Computed values

formula; symmetry; case; functional; remark; result
monoclinic ZrO2; P21/c; Al on Zr's site next to N on O's site, charge +1, spin 1/2, on the O site with 3 Zr at a mean 2.09 Å, about C1 symmetry, nucleus: Zr with 7 O at 2.01 to 2.36 Å, 3.28 Å from the atom with the most spin; DD-PBE0 on HSE06 geometries; this charge is never the stable one; "quadrupole coupling eQVzz/h of ⁹¹Zr 34.7 MHz; net spin on the atom (in its Voronoi cell) 0.009 electrons"
ZrHfO4; Pc, monoclinic; aluminum–yttrium defect pair (AlHf–YHf), polar orthorhombic phase, Hf and Zr in alternate (001) planes, charge -1, spin 1/2, about C1 symmetry, nucleus: Zr with 7 O at 2.06 to 2.33 Å, 3.62 Å from the atom with the most spin; r2SCAN on HSE06 geometries; this charge is never the stable one; "quadrupole coupling eQVzz/h of ⁹¹Zr -28.1 MHz; net spin on the atom (in its Voronoi cell) -0.001 electrons"
zinc-blende GaAs; F-43m; Zr on Ga's site, charge 0, spin 1/2, about D2 symmetry, nucleus: Zr with 4 As at 2.61 Å, part of the defect and with the most spin; r2SCAN on HSE06 geometries; "not checked against measurements; another electronic state than HSE06's"; quadrupole coupling eQVzz/h of ⁹¹Zr 5.03 MHz
zircon-type ZrSiO4; -; nitrogen–vacancy defect pair (NO–VO), charge 0, spin 1/2, about Cs symmetry, nucleus: Zr with 6 O at 2.07 to 2.27 Å and 1 N at 2.12 Å, 3.06 Å from the atom with the most spin; DD-PBE0 on HSE06 geometries; this charge is never the stable one; "quadrupole coupling eQVzz/h of ⁹¹Zr -42.7 MHz; net spin on the atom (in its Voronoi cell) 0.046 electrons"
hexagonal La2O3; -; yttrium–zirconium defect pair (YLa–ZrLa), charge 0, spin 1/2, about Cs symmetry, nucleus: Zr with 5 O at 2.06 to 2.13 Å, part of the defect and with the most spin; HSE06; "this charge is never the stable one; the sign means little, as η is near 1"; "quadrupole coupling eQVzz/h of ⁹¹Zr -49.3 MHz; field-gradient asymmetry η 0.96"
wurtzite AlN; P63mc; S on N's site next to Zr on Al's site, charge +1, spin 1/2, about Cs symmetry, nucleus: Zr with 4 N at 2.04 to 2.42 Å and 1 S at 2.44 Å, part of the defect and with the most spin; r2SCAN on HSE06 geometries; not checked against measurements; quadrupole coupling eQVzz/h of ⁹¹Zr -22.7 MHz